Calculated properties

With HSE12s, we obtain for TaNb2Ru3Ni3Cu3 [P-1] a DOS within ~0.4 eV of EF of 0.254 states/eV per atom and an energy relative to the composition-weighted average of NbRuNiCu and TaRuNiCu in their Pmmm forms of 0.014 meV per atom.
Calculations on AgSnGaF6 [#143] ((0001) in-plane biaxial strain of -3%) with SevenNet-l3i5 (machine-learned potential) yield an E_strain of 6.769 meV per atom and an average in-plane stress (tensile positive) of -2.482 GPa.
With AM05, we obtain for Mg2ZnCdTe4 [Pm] (-1.2% biaxial strain in the (001) plane) an E_strain of 1.742 meV per atom and an average in-plane stress (tensile positive) of -0.686 GPa.
With DFT-r2SCAN, we obtain for stannite-type Cu2HgGeS4 ((110) in-plane biaxial strain of +0.5%) an ε⊥ (normal to the (110) plane) of -0.400 %.